{"formula": "Ga2GeS5", "sg": "Imm2", "case": "element: Ga", "xc": "r²SCAN", "V_zz(Ga) [10²¹ V/m²]": -5.81, "η_Q(Ga)": 0.15, "nuclear quadrupole coupling constant (NQCC) of gallium-69 [MHz]": 24.01, "ν_NQR(⁶⁹Ga) [MHz]": 12.05}